Simulation summary

RuMgN₂ [R3m], neutral H interstitial (Hᵢ), simulation box of 28 atoms by PBE -> density of states within about 0.4 eV of the Fermi level 0.502 states/eV per atom
NbZr₂C₂N [P-3m1] by PBEsol -> density of states within about 0.4 eV of the Fermi level 0.272 states/eV per atom
PtSeTe [P3m1] by PBE -> density of states within about 0.4 eV of the Fermi level 0.334 states/eV per atom
WTaS₃Se [P3m1] by r²SCAN+D3(BJ) -> density of states within about 0.4 eV of the Fermi level 0.323 states/eV per atom
gamma-molybdenum monocarbide [P-6m2] by PBEsol -> density of states within about 0.4 eV of the Fermi level 0.229 states/eV per atom
Au₅Ba [P6/mmm] by r²SCAN+D3(BJ) -> density of states within about 0.4 eV of the Fermi level 0.366 states/eV per atom
Ru₃Re [P6₃/mmc], neutral Re-site vacancy (VRe), simulation box of 24 atoms by PBEsol -> density of states within about 0.4 eV of the Fermi level 0.892 states/eV per atom
Ni₃Co₃FeMn [P-4m2], Cu at the Co position (CuCo) (next to 4 Co, 4 Fe and 4 Ni), Cu doping level: 8.33% by PBEsol -> density of states within about 0.4 eV of the Fermi level 1.166 states/eV per atom, spin polarisation near the Fermi level -6.06 %, net spin moment of the cell 44.1 μB, largest spin moment on one atom 2.838 μB
Al₂CoRh [P4/mmm], Zn at the Co position (ZnCo), Zn doping level: 12.5% by PBE -> density of states within about 0.4 eV of the Fermi level 0.389 states/eV per atom, spin polarisation near the Fermi level 5.19 %, net spin moment of the cell 1.033 μB, largest spin moment on one atom 0.366 μB
Co3PdGeSi3 [R3] by RPBE (remark: doubtful: the average over energy may be far from the value at the Fermi level itself, and can even change the other way) -> density of states within about 0.4 eV of the Fermi level 0.371 states/eV per atom
AgCuAs2S2 [Pmn21] by PBE+D3 -> density of states within about 0.4 eV of the Fermi level 0.096 states/eV per atom
GaIn₃Te₃Se [Immm] by LAK -> density of states within about 0.4 eV of the Fermi level 0.369 states/eV per atom
infinite-layer CuCaO₂, neutral Ca-on-Cu antisite (CaCu), simulation box of 32 atoms by r2SCAN -> density of states within about 0.4 eV of the Fermi level 0.153 states/eV per atom
Pd₃La₃As₄ [I-43d], Zn at the Pd position (ZnPd), Zn doping level: 16.7% by LDA -> density of states within about 0.4 eV of the Fermi level 0.660 states/eV per atom
Ti₅CN₄ [R-3m] by r2SCAN -> density of states within about 0.4 eV of the Fermi level 0.380 states/eV per atom
molybdenum phosphide [P3m1] by r2SCAN -> density of states within about 0.4 eV of the Fermi level 0.379 states/eV per atom
NbHfC₂ [P4/mmm] by PBEsol -> density of states within about 0.4 eV of the Fermi level 0.279 states/eV per atom
TiTaC2 [R-3m], S substituting for C, 25% S by WC -> density of states within about 0.4 eV of the Fermi level 0.556 states/eV per atom
ordered Zr₀.₅Ti₀.₅Te₂ [C2/m] by LDA -> density of states within about 0.4 eV of the Fermi level 0.447 states/eV per atom, energy of mixing from ZrTe2 and TiTe2 in the P-3m1 structure 15.39 meV/atom
PdPtSi₂ [Pmc2₁], neutral Si-on-Pd antisite (SiPd), -2% biaxial epitaxial strain on (001) (ordered-phase indexing), 32-atom simulation cell by LDA -> density of states within about 0.4 eV of the Fermi level 0.305 states/eV per atom
IrTi₂ZrHf₄Si₈ [Pm] by r2SCAN -> density of states within about 0.4 eV of the Fermi level 0.401 states/eV per atom, energy of mixing from Hf4Ti3IrSi8 and Hf4Zr3IrSi8 in the Pm structure -0.611 meV/atom
IrNb₃ [Pm-3n] by LDA -> density of states within about 0.4 eV of the Fermi level 0.771 states/eV per atom
CsCl-type PdLi, Pt at the Pd position (PtPd), 1 of 16 replaced by vdW-DF2 -> density of states within about 0.4 eV of the Fermi level 0.293 states/eV per atom
gray tin (tin) by r2SCAN -> density of states within about 0.4 eV of the Fermi level 0.065 states/eV per atom